Calculated properties

Within RPBE + transition-state theory with a kT/h prefactor, a near-interface Ga dangling bond with three N back-bonds at SiO2 on both polar faces of Al0.25Ga0.75N (0.6 Å into the Al0.25Ga0.75N from interface 1, the metal face, (0001), of Al0.25Ga0.75N against SiO2, total charge 0, reaction: among the atoms of Ga-H + H′2, a step that breaks Ga-H and H-H and forms Ga-O and H-H) (remark: one path at one site in one model; a more direct path may be much lower; the H2 is bound to the site; not checked against measurements) is found to have a log10 of the forward rate constant (s⁻¹) from the ZPE-corrected barrier at 125 °C of 6.9 and a log10 of the forward rate constant (s⁻¹) from the ZPE-corrected barrier at 400 °C of 9.6.
A Si dangling bond (backed by two Si and one Ge, a model of the Pb1 centre) near the interface of SiO2 on pseudomorphic Si0.5Ge0.5(001) with the in-plane lattice constant of Si (1.0 Å into the Si0.5Ge0.5 from interface 1, total charge 0, reaction: Si• + HF → Si-F + H) was studied in HISS + transition-state theory with a kT/h prefactor (remark: one path at one site in one model; a route with other bond changes is lower; the released atom ends up bonded, not free; not checked against measurements), where its log10 of the forward rate constant (s⁻¹) from the ZPE-corrected barrier at 125 °C equals -10.0, its log10 of the forward rate constant (s⁻¹) from the ZPE-corrected barrier at 400 °C equals -0.4, its log10 of the reverse-reaction rate per second with zero-point vibrational energy correction, 125 °C equals -7.0 and its log10 of the reverse-reaction rate per second with zero-point vibrational energy correction, 400 °C equals 1.4.
Within HISS + transition-state theory with a kT/h prefactor, near-interface V_O, SiO2 on Si-strained Si0.75Ge0.25(001) (0.1 Å into the amorphous SiO2 from interface 1, total charge +1, reaction: Si-H-Si → Si-Si + H on a nearby anion) (remark: one path at one site in one model; more than one step, with one saddle converged; not checked against measurements) is found to have a log10 of the forward rate constant (s⁻¹) from the ZPE-corrected barrier at 125 °C of -12.0, a log10 of the forward rate constant (s⁻¹) from the ZPE-corrected barrier at 400 °C of -1.6, a log10 of the reverse-reaction rate per second with zero-point vibrational energy correction, 125 °C of -0.7 and a log10 of the reverse-reaction rate per second with zero-point vibrational energy correction, 400 °C of 5.1.
a threefold-coordinated Ga atom with one dangling bond and three N neighbours, near the interface between HfO2 and GaN(0001) (0.7 Å into the GaN from interface 1, the Ga face, (0001), of GaN against HfO2, total charge 0, reaction: Ga-H → bare Ga + H on a nearby anion) was studied in RPBE + transition-state theory with a kT/h prefactor (remark: one path at one site in one model; not checked against measurements), where its log10 of the forward rate constant (s⁻¹) from the ZPE-corrected barrier at 125 °C equals -8.2 and its log10 of the forward rate constant (s⁻¹) from the ZPE-corrected barrier at 400 °C equals 0.7.